compound, space group, method, result
Al1 C1, "R-3m, rhombohedral", r2SCAN+rVV10, ρ 3.02 g cm⁻³; energy above the lowest-energy combination of other phases 512 meV/atom; energy of cohesion 5.41 eV atom⁻¹
CdSb4Te4, P-3m1, r2SCAN+D4, ρ 6.53 g cm⁻³; energy above the lowest-energy combination of other phases 32 meV/atom; DOS at EF 0.07 per eV per atom
Ga2GeO5, P-1, r2SCAN+U, E_form -2.07 eV atom⁻¹
Al1 Ga1 Li2 Te4, "I-4, tetragonal", HSE, calculated band gap Eg 2.49 eV